First-principles data

| Compound | Space group | Theory | Result |
|---|---|---|---|
| YNi₂Si | No. 62 | r2SCAN meta-GGA | crystallographic density Dx 6.48 g/cm3; formation energy with respect to competing phases -1 meV atom⁻¹; crystal binding energy relative to isolated atoms 5.23 eV/atom; N(EF) 0.45 per eV per atom |
| BaCa3Ti8F40 | Cm | PBE0 | crystallographic density Dx 2.70 g/cm3; formation energy with respect to competing phases 26 meV atom⁻¹ |
| BaSb2B2O7 | R32 | r2SCAN+rVV10 | crystallographic density Dx 5.25 g/cm3; formation energy with respect to competing phases 12 meV atom⁻¹; crystal binding energy relative to isolated atoms 5.68 eV/atom |
| Ba₃CaGe₂ | No. 72 | r2SCAN+rVV10 | crystallographic density Dx 4.48 g/cm3; formation energy with respect to competing phases 48 meV atom⁻¹; crystal binding energy relative to isolated atoms 3.48 eV/atom |
| K₂Hg₂NiBr₈ | No. 12 | r2SCAN+rVV10 | crystallographic density Dx 5.11 g/cm3; formation energy with respect to competing phases 46 meV atom⁻¹; crystal binding energy relative to isolated atoms 2.53 eV/atom |
| Sr5Au2O8 | I4/mmm | r2SCAN+rVV10 | crystallographic density Dx 7.17 g/cm3; formation energy with respect to competing phases -37 meV atom⁻¹; crystal binding energy relative to isolated atoms 4.94 eV/atom |
| Hf3Zr2Si4 | P41212 | r2SCAN meta-GGA | crystallographic density Dx 8.53 g/cm3; formation energy with respect to competing phases -14 meV atom⁻¹; crystal binding energy relative to isolated atoms 6.38 eV/atom; N(EF) 0.53 per eV per atom |
| Hf₁₄ZrVO₃₂ | No. 1 | r2SCAN meta-GGA | crystallographic density Dx 9.54 g/cm3; formation energy with respect to competing phases 18 meV atom⁻¹; crystal binding energy relative to isolated atoms 7.67 eV/atom |